ordered Na1.5Li0.5O in #72
functional: r2SCAN
E_form: -1.4 eV per atom

Ba12SrO20 in #107
functional: r2SCAN
E_form: -2.3 eV per atom

MgZr16CdC8Te6 in P-6
functional: r2SCAN
E_form: -0.9 eV per atom

Mo2Te3Se in Cmce
functional: r2SCAN+rVV10
E_form: -0.4 eV per atom

Mg7Hg24MoNSe31 in R3m
functional: r2SCAN+rVV10
E_form: -0.4 eV per atom

Ga9Ta6Ti24CsC18O6 in #189
functional: r2SCAN
E_form: -1.2 eV per atom

high-temperature cubic SnNi3
functional: r2SCAN
E_form: -0.1 eV per atom
measured: SnNi3 (LT, P63/mmc): formation enthalpy = -93.8 kJ/mol (298 K)

Ba3Ge2Se2 in #13
functional: r2SCAN
E_form: -1.5 eV per atom

NiMnFeNbO6 in R3
functional: r2SCAN+rVV10
E_form: -2.1 eV per atom

Mo3Ir2O12 in #167
functional: r2SCAN
E_form: -1.7 eV per atom

SrGdAlO4 in Cmcm
functional: r2SCAN
E_form: -3.4 eV per atom

LiTiSi in P63/mmc
functional: r2SCAN
E_form: -0.4 eV per atom

AlAuPt2 in #123
functional: r2SCAN
E_form: -0.7 eV per atom

GaAgSi3H2Cl3 in #2
functional: r2SCAN
E_form: -0.5 eV per atom

IrWSi in #62
functional: r2SCAN
E_form: -0.4 eV per atom

Ba5Ge3 in P4/ncc
functional: r2SCAN
E_form: -0.6 eV per atom

ordered Ga0.5Al1.5O3 in #146
functional: r2SCAN
E_form: -3.0 eV per atom

YGeBO5 in #15
functional: r2SCAN
E_form: -2.7 eV per atom

Co4NiPt4 in Cmcm
functional: r2SCAN
E_form: -0.1 eV per atom

InCa3As3 in #62
functional: r2SCAN+rVV10
E_form: -1.2 eV per atom

SnCdRb2Te4 in #121
functional: r2SCAN+rVV10
E_form: -0.8 eV per atom

ThSiS4 in #142
functional: r2SCAN
E_form: -1.5 eV per atom

SiS2 in C2/c
functional: r2SCAN+rVV10
E_form: -0.8 eV per atom
measured: SiS2 (Ibam): formation enthalpy = -0.8658 eV/atom (298 K)

InZnY3CaSe8 in #26
functional: r2SCAN+rVV10
E_form: -1.7 eV per atom